{"compound": "F3Ga2", "space_group": "C2/m, #12", "system": "at 16 GPa", "method": "HSE06", "longest distance from F to its first shell of neighbours [Å]": 2.291, "change in volume [%]": -19.81}
{"compound": "Cd3Cr", "space_group": "Pm-3m, #221", "method": "r²SCAN", "remark": "not the ground state", "volume [Å³ per atom]": 19.9}
{"compound": "Al5Cu2Ta", "space_group": "I4/mmm, #139", "system": "at 6 GPa", "method": "EAM (force field)", "bulk modulus [GPa]": 125}
{"compound": "Fe7Al", "space_group": "I4/mmm", "system": "+2.4% biaxial strain in the (001) plane", "method": "PBEsol", "volume [Å³ per atom]": 11.3}
{"compound": "Ag3Cu3La2Sr", "space_group": "P-62m, #189", "method": "r²SCAN", "lattice constant a [Å]": 7.850, "lattice constant c [Å]": 3.928, "density [g/cm³]": 6.968, "mean distance to the nearest neighbour [Å]": 2.811}
{"compound": "B4Cu2Mo", "space_group": "Immm, #71", "system": "+2.25% strain applied along the [010] axis", "method": "PET-OMat-S (machine-learned potential)", "volume [Å³ per atom]": 9.1}
{"compound": "Ge4Pd3Ru", "space_group": "Pm, #6", "system": "under biaxial strain of +3% in the (001) plane, other dimensions fixed", "method": "WC", "density of states within about 0.2 eV of the Fermi level [states/eV per atom]": 0.419}
{"compound": "minrecordite (C2CaO6Zn)", "method": "r²SCAN", "static dielectric constant": 9.3}
{"compound": "Hg3Mg4S3Te4", "space_group": "R3m, #160", "method": "r²SCAN", "formation energy [eV per atom]": -0.79}
{"compound": "CdInLiSeTe2", "space_group": "Cm, #8", "method": "PET-OMAD-S (machine-learned potential)", "volume [Å³ per atom]": 30.5}
{"compound": "Cd2Hg2Se5Zn", "space_group": "I-4m2, #119", "system": "[001] axis strained by +2%, remaining dimensions unchanged", "method": "HSE06", "computed smallest direct gap [eV]": 0.713, "energy relative to the unstrained cell [meV/atom]": 2.062, "uniaxial stress, positive in tension [GPa]": 1.331}
{"compound": "FePt4Zn", "space_group": "P4/mmm, #123", "system": "-4.5% (001) biaxial strain", "method": "LDA", "volume [Å³ per atom]": 13.3}
{"compound": "C5H8N4O4", "space_group": "Cc", "system": "at 4 GPa", "method": "r2SCAN+D3(BJ)", "remark": "without LO-TO splitting", "highest zone-center phonon frequency [cm⁻¹]": 3562}
{"compound": "Cd4Zn2S3Te3", "space_group": "Cm", "system": "-0.5% biaxial strain in the (001) plane", "method": "GW (G0W0@r2SCAN)", "computed band gap [eV]": 1.14}
{"compound": "K2MgP2Rb2", "space_group": "R-3m, #166", "method": "PBEsol+D3", "volume [Å³ per atom]": 36.8}
{"compound": "argyrodite-type ClLi6PSe5", "method": "PBEsol", "formation energy [eV per atom]": -0.91}
{"compound": "Hg2Sn2Sr", "space_group": "P2_1/m, #11", "method": "OFR2", "density of states within about 0.2 eV of the Fermi level [states/eV per atom]": 0.207}
{"compound": "orthorhombic BCr2", "system": "under biaxial strain of +3.6% in the (001) plane, other dimensions fixed", "method": "r²SCAN", "mean distance to the nearest neighbour [Å]": 2.211, "shortest distance from B to its first shell of neighbours [Å]": 2.179, "longest distance from B to its first shell of neighbours [Å]": 2.256}
{"compound": "anatase O2Ti", "system": "-1% (001) biaxial strain", "method": "WC", "energy relative to the unstrained cell [meV/atom]": 2.100, "mean in-plane stress, positive in tension [GPa]": -2.772}
{"compound": "cubic perovskite BaBiO3", "method": "HSE06", "remark": "doubtful: the cells may differ in a second way, such as a distortion that only some of them made, so their differences needn't come from the stated change", "density of states within about 0.4 eV of the Fermi level [states/eV per atom]": 0.129}
{"compound": "GaI4Na3", "space_group": "I4/mmm, #139", "method": "r²SCAN", "hole mass (harmonic mean over directions) [m_e]": 0.337}
{"compound": "Ti6Co5Ir", "space_group": "Immm", "method": "MACE-MPA-0 (machine-learned potential)", "volume [Å³ per atom]": 13.6}
{"compound": "HfSi8Ti2Zr", "space_group": "Pm, #6", "system": "+1.6% (100) biaxial strain", "method": "optB88-vdW", "density of states within about 0.4 eV of the Fermi level [states/eV per atom]": 0.299}
{"compound": "OSr2Te", "space_group": "P4/nmm, #129", "method": "HSE06", "computed band gap [eV]": 2.84}
{"compound": "MgRhCo2C", "space_group": "P4/mmm", "method": "SevenNet-0 (machine-learned potential)", "remark": "without LO-TO splitting", "highest zone-center phonon frequency [cm⁻¹]": 529}
{"compound": "AuNbRhZn", "space_group": "I-4m2, #119", "method": "PBEsol", "volume [Å³ per atom]": 15.1}
{"compound": "Ti3MoRu2", "space_group": "P4/mmm", "method": "r²SCAN", "lattice constant a [Å]": 3.086, "lattice constant c [Å]": 9.382, "density [g/cm³]": 8.211, "mean distance to the nearest neighbour [Å]": 2.675}
{"compound": "Ag7Cu", "space_group": "C2/m, #12", "method": "EAM (force field)", "lowest optical phonon at the zone centre (negative if imaginary) [cm⁻¹]": 54.45}
{"compound": "CdMnNbO6Zn", "space_group": "P1, #1", "system": "AFM stacking of FM (100) layers", "method": "PBEsol", "volume [Å³ per atom]": 11.2}
{"compound": "AlN2V3", "space_group": "P6_3/mmc, #194", "method": "SevenNet-l3i5 (machine-learned potential)", "lowest optical phonon at the zone centre (negative if imaginary) [cm⁻¹]": -127.7}
{"compound": "B5GaP6", "space_group": "P3m1, #156", "system": "-3% (10-10) biaxial strain", "method": "PBEsol", "density of states within about 0.4 eV of the Fermi level [states/eV per atom]": 0.087, "energy relative to the unstrained cell [meV/atom]": 28.64, "mean in-plane stress, positive in tension [GPa]": -12.51}
{"compound": "Al4Ca2LaSi4Y", "space_group": "C2/m, #12", "method": "WC", "remark": "doubtful: it includes the strain energy of another functional's geometry", "formation energy [eV per atom]": -0.51}